DFT results

Compound & System & Method & Remark & Result \\
\hline
the reaction H2* + Cl* → HCl* + H* on Rh(111) & - & rev-vdW-DF2 & not checked against measurements & reaction energy (each species adsorbed separately) 0.95 eV \\
decomposition of adsorbed SiHN(C(CH3)(NCH3))(CH3) to adsorbed SiN(C(CH3)(NCH3))(CH3) and an adsorbed hydrogen atom on the silicon-terminated (111) surface of CoSi2 & - & rev-vdW-DF2 & not checked against measurements & reaction energy (each species adsorbed separately) -0.38 eV \\
SiHI3* dissociation into SiI3* and H* on the Si-terminated C49-TiSi2(021) surface (a < c < b) & - & rev-vdW-DF2 & not checked against measurements; the surface itself rearranges; an adsorbate has partly split & reaction energy (each species adsorbed separately) -1.10 eV \\
reaction Sc(CH3NCH2)(N(CH3)2)2* → Sc(N(CH3)2)2* + CH3NCH2* on Al/Sc-terminated Al3Sc(111) & - & RPBE//rev-vdW-DF2 & this method puts whole depositions too far uphill & reaction energy (each species adsorbed separately) -0.18 eV \\
(111) surface of silicon with one Cl atop every top-layer Si atom & etch step F(g) → F (on its neighbour Si), with the surface's Si-Si parted (the first reaction of F• near the Si-Si back bond of (*Si)2SiCl2; once the site has reacted with 1 Cl2), 1.15 nm² cell & HSE06-D3(BJ)//r2SCAN+rVV10 & not checked against measurements; an adsorbed atom starts beneath the surface; includes the strain of a crowded layer & reaction energy (from the separated reactants to the product) -3.15 eV \\
dissociation step *Al(C2H5)3 → *Al(C2H5)2 + *C2H5 on the Al-terminated (001) facet of theta-phase CuAl2 & - & rev-vdW-DF2 & this method puts whole depositions too far uphill & reaction energy (each species adsorbed separately) -0.16 eV \\
(0001) surface of β-Si3N4 with 6.0 OH and 6.0 NH groups per square nanometre & reaction [C4H12NSi]* + Ru(tmm)(CO)3 → [C4H12NSi]Ru(tmm)(CO)2* + CO (Ru(tmm)(CO)3 = tricarbonyl(trimethylenemethane)ruthenium) at a full inhibitor layer of bis(dimethylamino)dimethylsilane (bound by SiMe2(NMe2)2 + H* → SiC4H12N* + C2H7N; 2.0 per nm²), 1.50 nm² cell & ωB97M-V//r2SCAN+rVV10 & not checked against measurements; the slab has a lower form & reaction energy (from the separated reactants to the adsorbed products) 0.48 eV; reaction energy (from the separated reactants to the separated products) 0.62 eV \\
(001)-oriented tetragonal SrTiO3 with a clean SrO-terminated surface & etch step HCl(g) → Cl (on 2 Sr) + H (on 1 O) (HCl splitting its H-Cl bond, starting over Sr and O), 1.21 nm² cell & rev-vdW-DF2//r2SCAN+rVV10 & not checked against measurements & reaction energy (from the separated reactants to the product) -2.48 eV \\
W(110) (clean surface) & reaction SiMe(NMe2)3 → SiMe(NMe2)2* + NMe2* (SiMe(NMe2)3 = tris(dimethylamino)(methyl)silane), 1.13 nm² cell & rev-vdW-DF2//r2SCAN+rVV10 & not checked against measurements & reaction energy (from the separated reactants to the adsorbed products, with the surface annealed) -3.42 eV \\
Si2H6* + Cl* → SiH3SiH2* + HCl* on Si-terminated TaSi2(10-12) & - & RPBE//rev-vdW-DF2 & not checked against measurements; an adsorbate has partly split & reaction energy (each species adsorbed separately) 0.79 eV \\
the reaction CHCHCHCHCH* → CHCHCHCCH* + H* on Si-terminated NbSi2(10-12) & - & rev-vdW-DF2 & not checked against measurements & reaction energy (each species adsorbed separately) -0.44 eV \\
hydroxylated HfO2(-111) in the monoclinic phase, with terminal OH at 2.3 per nm², bridging OH at 2.3 per nm² and H2O at 2.3 per nm² & etch step HCl(g) → Cl (on 1 Hf) + H (on 1 O) (HCl splitting its H-Cl bond, starting over Hf and O), 1.31 nm² cell & RPBE//r2SCAN+rVV10 & not checked against measurements & reaction energy (from the separated reactants to the product) -0.72 eV; energy of the same dissociation (from the separated reactants to its lowest product found, which may be bonded otherwise than in the equation) -0.81 eV \\
SiI_ads → I_ads + Si_ads on the (321) surface of molybdenum & - & r2SCAN+rVV10//rev-vdW-DF2 & not checked against measurements & reaction energy (each species adsorbed separately) -2.47 eV \\
amorphous Al2O3 with 7.2 OH/nm² & reaction Mo(CO)6 → Mo(CO)5* + CO at a full inhibitor layer of ethanol (bound by EtOH + OH* → C2H5O* + H2O; 5.4 per nm²), 1.11 nm² cell & r2SCAN+rVV10 & not checked against measurements; a surface atom is drawn up, over an unknown barrier; one patch of a glass that a learned potential made; the slab has a lower form & reaction energy (from the separated reactants to the adsorbed products) 1.86 eV; reaction energy (from the separated reactants to the separated products) 1.95 eV \\
transfer of one O atom from adsorbed CH3NC(CH3)(O)NCH3 to the Ir(111) surface to leave adsorbed Me-amd & Me-amd: N,N'-dimethylacetamidinate & r2SCAN+rVV10//rev-vdW-DF2 & not checked against measurements & reaction energy (each species adsorbed separately) -0.99 eV \\
clean (100) surface of TiN & reaction Ru(tmm)(CO)3 → C7H5O3Ru* + H* (by C-H scission, with the H going to the surface's N; Ru(tmm)(CO)3 = tricarbonyl(trimethylenemethane)ruthenium), 1.16 nm² cell & optB88-vdW//r2SCAN+rVV10 & not checked against measurements & reaction energy (from the separated reactants to the adsorbed products) 0.22 eV \\
H-covered Si(001)-2×1, strained by +3.0% in its plane & reaction C (second layer) + Si (top layer) → C (top layer) + Si (second layer) (direct exchange between the top two layers; the two bonded atoms swap places directly, with no adatom or vacancy to help), 2.51 nm² cell & r2SCAN+rVV10 & not checked against measurements & reaction energy -0.67 eV \\
amorphous Ta2O5 with 4.7 OH/nm² & reaction O-H* + Ru(EtCp)2 → O-Ru(EtCp)* + EtCpH (Ru(EtCp)2 = bis(ethylcyclopentadienyl)ruthenium) at a full inhibitor layer of acetic acid (bound by AcOH + OH* → C2H3O2* + H2O; 3.9 per nm²), less one molecule per cell,, 1.27 nm² cell & rev-vdW-DF2//r2SCAN+rVV10 & not checked against measurements; one patch of a glass that a learned potential made; other bonds change too; the slab has a lower form & reaction energy (from the separated reactants to the adsorbed products) 0.26 eV; reaction energy (from the separated reactants to the separated products) 1.45 eV \\
Ru(0001) at a terrace loading of 1.0 Cl/nm² & etch step *RuO2 + *Cl → RuO2Cl(g) (the Ru is an adatom, and takes Cl from the terrace), 1.01 nm² cell & r2SCAN+rVV10 & not checked against measurements; the open-shell product is less sure & reaction energy (to the separated products) 5.63 eV; desorption energy of the gaseous product (from its lowest adsorbed form found) 5.00 eV \\
OC(O)CC(O)CFO(ads) → OC(O)CC(O)CO(ads) + F(ads) on the Cu(111) surface & - & optB88-vdW//rev-vdW-DF2 & not checked against measurements & reaction energy (each species adsorbed separately) 0.53 eV \\
scission of surface-bound CHNH into surface-bound CH and NH on Co(0001) & - & r2SCAN+rVV10//rev-vdW-DF2 & not checked against measurements & reaction energy (each species adsorbed separately) 0.02 eV \\
AlN(0001) with a mixed 3:1 NH2:NH3 termination, one group on every top Al atom & reaction N-H* + HfCp(OMe)3 → N-Hf(OMe)3* + CpH (HfCp(OMe)3 = (cyclopentadienyl)trimethoxohafnium), 1.00 nm² cell & r2SCAN+rVV10 & not checked against measurements; the polar slab has an unscreened field & reaction energy (from the separated reactants to the adsorbed products) -0.95 eV; reaction energy (from the separated reactants to the separated products) -0.57 eV; reaction energy (from the separated reactants to the separated products, with the surface annealed) -0.71 eV; desorption energy of the gaseous product 0.38 eV \\
decomposition of adsorbed CH3CCH to adsorbed CH3CC and adsorbed H on the silicon-terminated (10-11) face of hexagonal MoSi2 & - & optB88-vdW//rev-vdW-DF2 & not checked against measurements & reaction energy (each species adsorbed separately) 0.24 eV \\
threefold-coordinated (sp²) amorphous BN & reaction B-N + NH3 → B-NH2 + H-N of one molecule with one B-N bond, at one 1.5 Å bond picked as typical, with the attacked B bonded to 3 N, and the leaving N to 3 B at angles of 114° and 115° to the bond & PBE0-D3(BJ) on r2SCAN+rVV10 geometries & the same calculation in r2SCAN+rVV10 missed its lab check on reaction energies; the glass is a bond-switching model; other bonds change too & reaction energy (from the free gas and the empty glass, negative if favourable) -0.89 eV \\
reaction Ni(iPr-amd)* → Ni(CH3CH(CH2)NC(CH3)NCH(CH3)CH3)* + H* on Al/Ni-terminated NiAl(110) & iPr-amd: N,N'-diisopropylacetamidinate & RPBE//rev-vdW-DF2 & this method puts whole depositions too far uphill & reaction energy (each species adsorbed separately) 0.84 eV \\
glassy ZrO2 & reaction Zr-O + HCl → Zr-Cl + H-O of one molecule with one Zr-O bond, at one 2.02 Å bond picked as typical, with the attacked Zr bonded to 7 O, and the leaving O to 3 Zr at angles of 107° and 145° to the bond & r2SCAN on r2SCAN+rVV10 geometries & the same calculation in r2SCAN+rVV10 missed its lab check on reaction energies; a learned potential made the glass; other bonds change too; the search is unsure in glasses with a metal; the molecule falls apart with no barrier; the attacked bond doesn't fully break & reaction energy (from the free gas and the empty glass, negative if favourable) 1.36 eV \\
Re(0001) at a terrace loading of 8.6 O/nm² & etch step *ReO + *O → ReO2(g) (the Re is an adatom, and takes O from the terrace), 1.05 nm² cell & r2SCAN+rVV10 & not checked against measurements & reaction energy (to the adsorbed product in its lowest form found) -0.02 eV \\
reaction Pt(MeCp)(CH2)(CH3)2* → Pt(MeCp)(CH3)2* + CH2* on Pt(111) & - & r2SCAN+rVV10//rev-vdW-DF2 & this method puts whole depositions too far uphill & reaction energy (each species adsorbed separately) -0.60 eV \\
amorphous TiO2 with 4.1 OH/nm² & reaction O-H* + MoCl5 → O-MoCl4* + HCl at a full inhibitor layer of butanethiol (bound by BuSH + OH* → C4H9S* + H2O; 2.7 per nm²), less one molecule per cell,, 1.46 nm² cell & HSE06-D3(BJ)//r2SCAN+rVV10 & not checked against measurements; one patch of a glass that a learned potential made; other bonds change too; the separated products may be too high & reaction energy (from the separated reactants to the separated products) -1.51 eV \\
reaction CoH(tmeda)Cl* + H* → Co(tmeda)Cl* + H2* on Al/Co-terminated CoAl(110) & tmeda: tetramethylethylenediamine & optB88-vdW//rev-vdW-DF2 & this method puts whole depositions too far uphill; the program warned about an electronic state & reaction energy (each species adsorbed separately) 1.30 eV \\
model native oxide of W: a-WO3, 4.1 OH nm⁻² & reaction O-H* + RuO4 → O* and (RuO4·H)*, 1.46 nm² cell & r2SCAN+rVV10 & not checked against measurements; one patch of a glass that a learned potential made & reaction energy (from the separated reactants to the adsorbed products) 0.40 eV \\
the reaction CH2CH* → CH2* + CH* on Ru/Si-terminated CsCl-type RuSi(110) & - & rev-vdW-DF2 & not checked against measurements & reaction energy (each species adsorbed separately) 0.91 eV \\